DFT results

Task: estimate the DFT-r2SCAN result for a (111)-oriented cubic AuMnSn surface [F-43m] (remark: on the Mn side of (111), N next to Mn, H to Au and Mn).
Answer: adsorption energy ΔE_ads of NH3 dissociated into neighboring fragments, calculated with r2SCAN 0.03 eV

Q: What does DFT-r2SCAN give for the (010) surface of MgCoGa2 [Cmcm] (remark: on (010), N next to Ga and Mg, H to Co)?
A: The adsorption energy ΔE_ads of NH3 dissociated into neighboring fragments, calculated with r2SCAN is -0.98 eV.

Task: estimate the DFT-r2SCAN result for a (112)-oriented orthorhombic CaIn4Ni surface [Cmcm] (remark: on (112), N next to Ca and Ni, H to In and Ni).
Answer: adsorption energy ΔE_ads of NH3 dissociated into neighboring fragments, calculated with r2SCAN -0.82 eV

Q: What does DFT-r2SCAN give for a (111)-oriented cubic Pb3Th surface [Pm-3m] (remark: on (111), next to Th)?
A: The adsorption energy ΔE_ads of NH3 dissociated into neighboring fragments, calculated with r2SCAN is -0.38 eV.

Q: What does DFT-r2SCAN give for a (102)-oriented tetragonal Ag6CaGa2 surface [P4/mmm] (remark: on (102), next to Ca and Ga)?
A: The adsorption energy ΔE_ads of NH3 dissociated into neighboring fragments, calculated with r2SCAN is -0.81 eV.

Q: What does DFT-r2SCAN give for a (100)-oriented cubic CGaMn3 surface [Pm-3m] (remark: on the MnGa side of (100), N next to Ga and Mn, H to Mn)?
A: The adsorption energy ΔE_ads of NH3 dissociated into neighboring fragments, calculated with r2SCAN is -0.22 eV.

Q: What does DFT-r2SCAN give for a (001)-oriented tetragonal InMoZr2 surface [P4/mmm] (remark: on the Zr side of (001), N next to Zr, H to Mo and Zr)?
A: The adsorption energy ΔE_ads of NH3 dissociated into neighboring fragments, calculated with r2SCAN is -2.33 eV.

Task: estimate the DFT-r2SCAN result for a (001)-oriented orthorhombic BaCe2O4 surface [Pnma] (remark: on (001), N next to Ba, H to O).
Answer: adsorption energy ΔE_ads of NH3 dissociated into neighboring fragments, calculated with r2SCAN -0.38 eV